At the MACE-MPA-0 (machine-learned potential) level, ordered Rb0.5K0.5HI2 in I422, #97 (ordered I422 structure with 33% unlike-atom pairs) shows a configurational energy relative to the ordered I422 structure containing 100% unlike pairs of -1.058 meV atom⁻¹.